Computed values

wurtzite ZnTe in P63mc, neutral Zn vacancy, 36-atom cell / DFT (PBEsol) / average outward displacement of the defect's nearest neighbors -0.182 Å / maximum host-atom displacement Δr_max 0.229 Å
ordered Ga₀.₅Al₀.₅P in R3m, #160, neutral Al-on-Ga antisite defect (site 1 of 2), biaxially strained by -2.4% in the (0001) plane ({111} in cubic notation), cell of 32 atoms / DFT (PBEsol) / average outward displacement of the defect's nearest neighbors 0.005 Å / maximum host-atom displacement Δr_max 0.008 Å
La₂O₃ in C2/m, #12, neutral O-site vacancy (4-fold site), 30-atom simulation cell, -2.4% equibiaxial strain parallel to (10-10) / DFT-LDA / average outward displacement of the defect's nearest neighbors 0.064 Å / maximum host-atom displacement Δr_max 0.105 Å
AlBN2 in P3m1, neutral B vacancy, under -1% of biaxial strain in the (0001) plane, 36-atom cell / DFT (PBEsol) / average outward displacement of the defect's nearest neighbors 0.284 Å / maximum host-atom displacement Δr_max 0.378 Å
Cd2HgTe3 in I-4m2, neutral Te vacancy (next to 2 Cd and 2 Hg), 30-atom cell / r2SCAN meta-GGA / average outward displacement of the defect's nearest neighbors -0.237 Å / maximum host-atom displacement Δr_max 2.369 Å
AgBiS2 in R-3m, neutral Ag vacancy, 28-atom cell / DFT (PBEsol) / average outward displacement of the defect's nearest neighbors 0.158 Å / maximum host-atom displacement Δr_max 0.193 Å
InAl3C3 in P-6m2, neutral Al-on-In antisite, 28-atom cell / r2SCAN meta-GGA / average outward displacement of the defect's nearest neighbors -0.211 Å / maximum host-atom displacement Δr_max 0.211 Å
Li₂AuGe in F-43m, #216, neutral Au-on-Li antisite defect (next to 4 Ge and 4 Li), supercell of 32 atoms / r2SCAN meta-GGA / average outward displacement of the defect's nearest neighbors 0.000 Å / maximum host-atom displacement Δr_max 0.083 Å